DFT results

r2SCAN on HSE06 geometries gives the tungsten–lutetium complex (W_Hf–Lu_Hf) in baddeleyite-type hafnium dioxide (charge -1, spin 1, about C1 symmetry, nucleus: O with 2 Hf at 2.04 to 2.10 Å and 1 W at 2.07 Å, 2.07 Å from the atom with the most spin) a quadrupole coupling eQVzz/h of ¹⁷O of -2.77 MHz and a net spin on the atom (in its Voronoi cell) of 0.084 electrons.